DFT results

| formula | space group | system | functional | remark | result |
|---|---|---|---|---|---|
| orthorhombic WP | - | (001) slab, 9.3 Å film | PBEsol | - | density of electronic states g(E) within roughly 0.2 eV on either side of the Fermi level 0.544 states/eV per atom |
| tetragonal Zr$_2$Si | I4/mcm, tetragonal | (101) slab, 8.2 Å film | PBEsol | - | density of electronic states g(E) within roughly 0.2 eV on either side of the Fermi level 0.883 states/eV per atom |
| orthorhombic BaZrTe$_6$ | Amm2, orthorhombic | isolated sheet, 2 layers | LDA | - | density of electronic states g(E) within roughly 0.2 eV on either side of the Fermi level 0.406 states/eV per atom |
| hexagonal ZrN | P6$_3$/mmc, hexagonal | - | r2SCAN | - | density of electronic states g(E) within roughly 0.2 eV on either side of the Fermi level 0.320 states/eV per atom; average Fermi velocity 4.966 10⁵ m/s |
| In | I4/mmm | (001) surface, 6.5 Å film | PBEsol | doubtful | density of electronic states g(E) within roughly 0.2 eV on either side of the Fermi level 0.586 states/eV per atom |
| monoclinic IrCu$_5$Al$_4$ | C2/m, monoclinic | (010) slab, 4.0 Å film | PBE | - | density of electronic states g(E) within roughly 0.2 eV on either side of the Fermi level 0.582 states/eV per atom |
| Pb | - | (0001) thin film, about 12 Å thick | PBEsol | doubtful | density of electronic states g(E) within roughly 0.2 eV on either side of the Fermi level 0.604 states/eV per atom |
| monoclinic TaWS$_4$ | Cm, monoclinic | - | MS2 | - | density of electronic states g(E) within roughly 0.2 eV on either side of the Fermi level 0.392 states/eV per atom |